Simulation summary

crystal	symmetry	theory	elastic shear modulus [GPa]	tensile modulus [GPa]
PdVO3	P-1, no. 2	r2SCAN+U	65	171
defect chalcopyrite CoGa2S4	-	DFT (r2SCAN)	31	78